Task: estimate the r2SCAN result for InSc3O6 [Pm] (at 4 GPa).
Answer: conduction-band effective mass 0.53 mₑ

Q: What does r2SCAN+rVV10 give for K2SbNbO6 [Pm] (+3% shear deformation between [100] and [010])?
A: The conduction-band effective mass is 0.27 mₑ.

Task: estimate the mBJ result for GaAl3N4 [P3m1].
Answer: conduction-band effective mass 0.32 mₑ

Task: estimate the mBJ result for ordered In0.2Al0.8N [R-3m] ((0001) biaxial strain, ε∥ = -2.25%, ε⊥ = 0) (remark: doubtful).
Answer: conduction-band effective mass 0.54 mₑ

Task: estimate the PBE+D3(BJ) result for LaOBiS2 [P4/nmm] (+0.75% uniaxial strain along [110]).
Answer: conduction-band effective mass 0.26 mₑ

Task: estimate the GLLB-SC result for a sheet of ordered SnSe0.5Te0.5 (ε_biax = +2% in plane) (remark: doubtful).
Answer: conduction-band effective mass 0.12 mₑ

Q: What does PBE give for Rb5PI2 [P4/mmm]?
A: The conduction-band effective mass is 0.29 mₑ.

Task: estimate the LDA result for Ga6P5As [Cm] (remark: doubtful).
Answer: conduction-band effective mass 0.22 mₑ

Q: What does LDA give for ordered AlAs0.75Sb0.25 [Cm] (biaxial ε∥ = +3%, (010) plane)?
A: The conduction-band effective mass is 0.10 mₑ.

Q: What does PBEsol give for cubic RbPbI3?
A: The conduction-band effective mass is 0.15 mₑ.

Q: What does PBEsol give for Na3InF6 [Fm-3m]?
A: The conduction-band effective mass is 0.57 mₑ.

Task: estimate the r2SCAN+D3(BJ) result for Al2Ge4O11 [P-1] ([010] axis strained by +1%, remaining dimensions unchanged).
Answer: conduction-band effective mass 0.44 mₑ

Q: What does PBEsol give for ScGaAl2O6 [R3]?
A: The conduction-band effective mass is 0.46 mₑ.

Task: estimate the LDA result for Mg6S5Se [P3m1] (biaxial ε∥ = -1%, (10-10) plane).
Answer: conduction-band effective mass 0.23 mₑ

Q: What does LDA give for wurtzite CdS?
A: The conduction-band effective mass is 0.11 mₑ.
When it is measured, the electron mass is 0.2 m_e (at Γ).

Q: What does r2SCAN+D3(BJ) give for Hf2ZrS3Se3 [P3m1] (biaxial ε∥ = -1.5%, (0001) plane) (remark: doubtful: the gap is so narrow that the bands may be inverted)?
A: The conduction-band effective mass is 0.43 mₑ.

Q: What does r2SCAN give for LiNbO3-type MgSiO3?
A: The conduction-band effective mass is 0.44 mₑ.

Q: What does PBEsol give for tetragonal perovskite PbVO3 (biaxial ε∥ = +1.5%, (001) plane) (remark: doubtful: the gap is so narrow that the bands may be inverted)?
A: The conduction-band effective mass is 3.40 mₑ.

Task: estimate the PBE+D3(BJ) result for In6Ga2Se5S3 [P3m1] ([1-100] axis strained by +3%, remaining dimensions unchanged) (remark: doubtful: the gap is so narrow that the bands may be inverted).
Answer: conduction-band effective mass 0.07 mₑ

Q: What does LDA (VWN) give for HfPtS4 [P2/m]?
A: The conduction-band effective mass is 0.43 mₑ.

Q: What does PBE give for NaCu3O2 [R-3m]?
A: The conduction-band effective mass is 2.28 mₑ.

Task: estimate the SCAN result for SrPbZrTiO6 [Pmm2] (uniaxial strain ∥ [001]: -1.5%) (remark: doubtful).
Answer: conduction-band effective mass 0.86 mₑ

Q: What does LDA give for a sheet of Sn2Ge2Se5S3 (remark: doubtful: the gap is so narrow that the bands may be inverted)?
A: The conduction-band effective mass is 0.37 mₑ.

Q: What does PBEsol give for Zn3HgS3Se [Pm]?
A: The conduction-band effective mass is 0.10 mₑ.

Q: What does PBEsol give for alpha-LiAlO2 (biaxial ε∥ = +1.5%, (0001) plane)?
A: The conduction-band effective mass is 0.50 mₑ.

Q: What does PBE give for InGaAl2O6 [R3] (biaxial ε∥ = +0.8%, (0001) plane)?
A: The conduction-band effective mass is 0.29 mₑ.

Q: What does BLYP give for BaSrTi2O6 [Fm-3m]?
A: The conduction-band effective mass is 0.57 mₑ.

Q: What does r2SCAN give for BiF5 [P6_3/mmc]?
A: The conduction-band effective mass is 0.70 mₑ.

Q: What does PBE give for Ba3Ti2PbO9 [Amm2]?
A: The conduction-band effective mass is 0.55 mₑ.

Task: estimate the PBE result for ordered Si0.25Ge0.75O2 [C2] (uniaxial strain ∥ [010]: +1%).
Answer: conduction-band effective mass 0.50 mₑ

Q: What does PBE give for MgNiO2 [C2/m] (remark: doubtful)?
A: The conduction-band effective mass is 1.96 mₑ.

Task: estimate the LDA result for Mg6S3SeTe2 [Pmm2].
Answer: conduction-band effective mass 0.20 mₑ